At the HSE06 level, O on the As site complexed with a H interstitial (O_As–H_i) in ZB GaAs (charge +1, spin 1/2, about Cs symmetry, nucleus: As with 4 Ga at 2.45 to 2.46 Å, 2.45 Å from the atom with the most spin) (remark: this charge is never the stable one; the isotropic part lacks core polarization; in a test radical the isotropic part was over 25% off the all-electron value) shows a ⁷⁵As hyperfine principal component A_1 (ordered by increasing magnitude) of 33.2 MHz, a ⁷⁵As hyperfine principal component A_2 (ordered by magnitude) of 37.1 MHz and a largest-magnitude principal value of the ⁷⁵As hyperfine tensor of 77.3 MHz.